{"formula": "InGaO3", "sg": "R3c", "xc": "PBEsol", "ΔH_mix relative to In2O3 (R-3c) and Ga2O3 (R-3c) [meV/atom]": 21.15}